DFT results

hybrid DFT (HSE06) gives NaBa2H2I3 (space group No. 139) a calculated least direct gap of 3.82 eV.
DFT (r2SCAN) gives NaAcS2 (space group No. 194) a calculated least direct gap of 3.01 eV.